According to PBEsol (partly with r2SCAN force constants) + T-matrix and Boltzmann transport, a phosphorus interstitial (Pᵢ) in 3C-SiC (charge +1, no free-carrier scattering) (remark: the same calculation in r2SCAN missed its lab check on dopants that give free carriers; the defect's scattering is probably a little low; may not be converged in the phonon mesh; rough, as it's largely extrapolated to long waves; from a small supercell, whose images affect the defect strongly) has a κ_L at room temperature with 1 × 10²¹ defects/cm³ of 65.2 W/(m K).